First-principles data

Sc2AlInN4 (#25) | PBEsol | electron band mass 0.54 m_0
Ba2ZrTiO6 (#123), at a pressure of 2 GPa | r2SCAN (remark: doubtful) | electron band mass 0.72 m_0
WMo3O12 (Pm) | rev-vdW-DF2 | electron band mass 0.95 m_0
WS2 (tungsten(IV) sulfide) (#194), +2.4% isotropic strain within the (0001) plane | PBE+D3(BJ) | electron band mass 0.43 m_0